DFT results

compound & symmetry & method & calculated energy band gap [eV] & expt. \\
\hline
α-Ga2O3 & - & HSE06@PBE & 4.00 & band gap 5.1 eV (α, corundum) \\
ordered LiAl0.5Ga0.5C & P-4m2 & r²SCAN+D3(BJ) & 1.26 & - \\